Simulation summary

## epsilon-vanadyl phosphate (Cc, no. 9), substitutional silicon on the phosphorus site (Si_P), substitution level 1/4
mTASK results
net spin moment of the cell: 1 μB
largest spin moment on one atom: 0.138 μB

## AgCu5Zn4 (101) surface (P4/mmm, no. 123), 5.7 Å thick film
r²SCAN results
work function: 4.3 eV

## rock-salt strontium sulfide (001) surface (Fm-3m, no. 225), 14.9 Å thick film
r²SCAN results
electron affinity: 1.8 eV

## Zr3Ti4NiSi8 (Pm, no. 6), neutral silicon vacancy (V_Si) (site 1 of 8), 32-atom supercell
HSE12s results
density of states within about 0.4 eV of the Fermi level: 0.446 states/eV per atom